Computed values

Q: What does GGA-PBEsol give for PtIr₂Er (#123)?
A: The V/N is 16 Å³ per atom.

Q: What does r²SCAN give for DyOs2SiC (Cmcm) (remark: 4f moments left out)?
A: The magnetization M is 0.0 Bohr magnetons per atom.

Q: What does r2SCAN+rVV10 give for K2NiF4-type Ba₂ZrS₄(001) covered by cubic KCl(100)?
A: The work of separation W_sep is 0.306 J/m2, the shortest distance across the interface is 3.02 Å and the interface dipole is -0.413 eV.

Q: What does r²SCAN give for Zn4TeS3 (I-42m)?
A: The G is 32 GPa and the Young's modulus of elasticity is 84 GPa.

Q: What does r2SCAN+rVV10 give for 1L-PtO₂/1L-MgAl₂S₄?
A: The interlayer binding energy per unit area is 15.0 meV/Å², the separation between the two sheets is 3.04 Å and the interface dipole is 0.148 eV.

Q: What does r²SCAN give for NiTa₄P (#66)?
A: The work of adhesion at the interface with Cu(111) calculated with the r2SCAN functional is 4.17 J/m2 and the wetting ratio W_ad/2γ with Cu(111) (r²SCAN) is 1.33.

Task: estimate the r2SCAN+rVV10 result for orthorhombic SrHfO₃(010) covered by face-centered cubic Al(100) (remark: this method failed a lab check: work of separation).
Answer: work of separation W_sep 1.29 J/m2

Task: estimate the r2SCAN+rVV10 result for MAX-phase Zr₂InN(0001) covered by delafossite PtCoO₂(0001).
Answer: work of separation W_sep 7.44 J/m2, shortest distance across the interface 2.52 Å and ΔΦ (PtCoO₂ relative to Zr₂InN) 0.593 eV

Task: estimate the r2SCAN+rVV10 with HSE06 band edges result for P63/mmc Ti(0001) on C2 BaTi2O5(001) (remark: this method failed a lab check: a barrier's change between two metals on one substrate).
Answer: Schottky barrier height for electrons 0.244 eV and Schottky barrier height for holes 3.33 eV

Q: What does r2SCAN+rVV10 give for 4H SiC(112̄0) covered by orthorhombic ZnSiN₂(010)?
A: The work of separation W_sep is 4.59 J/m2, the shortest distance across the interface is 1.77 Å and the interface dipole is -0.828 eV.

Task: estimate the r2SCAN+rVV10 result for hexagonal AlN(112̄0) covered by Chevrel-phase Mo₃Te₄(101̄1).
Answer: shortest distance across the interface 2.31 Å and interface dipole 0.596 eV

Q: What does r²SCAN give for MnLa₃N₅ (#140)?
A: The mass per unit volume is 6.81 g cm⁻³, the energy relative to competing phases is -2 meV per atom, the cohesive energy is 5.57 eV/atom and the density of states at the Fermi level is 0.36 per eV per atom.